DFT results

Formula	Space group	Case	Functional	V/N [Å³ per atom]
Co3NiSi8	R-3m	-2% biaxial strain in the (0001) plane	GFN1-xTB (tight binding)	14
HfZrTa2O8	Pm	-	DFT (r2SCAN)	11
LiCu4BiO4	C2	-0.5% biaxial strain in the (001) plane	DFT (PBEsol)	13
Au2Br3	R-3c	-	DFT (PBEsol)	25
Zr2TiVSi4	Pmm2	-	DFT (LDA)	16
Ge3Sn3N8	R-3m	-	DFT (PBEsol)	12
Ge3Si5	Amm2	-	DFT (PBEsol)	21
InGa3N4	Cm	+3% biaxial strain in the (100) plane	PET-OMAD-S+D3(BJ) (machine-learned potential)	13
HfSSe	P3m1	+2% uniaxial strain along [11-20]	PBE+D3(BJ)	23
GaB2As3	P3m1	-	DFT (r2SCAN)	17
Ga4Al2PAs5	Cm	+3% biaxial strain in the (100) plane	GFN1-xTB (tight binding)	24
GeBiSbTe4	I-4m2	-	MACE-MPA-0 (machine-learned potential)	33